Task: estimate the LAK on r2SCAN geometries result for an O atom (bonded to 1 Ga and 2 Zn; to 1 In, 1 Ga and 1 Zn without the defect; 3.25 Å from the defect) at interstitial H (charge +1; as a hydroxyl; nearest metals Zn at 2.6 Å, Zn at 2.6 Å, In at 2.8 Å, In at 2.9 Å and Ga at 3.2 Å) in InGaZnO$_{4}$ (amorphous, low density, 5.24 g/cm³) (remark: such values missed their lab check; a learned potential made the glass).
Answer: ¹⁷O C_Q 4.71 MHz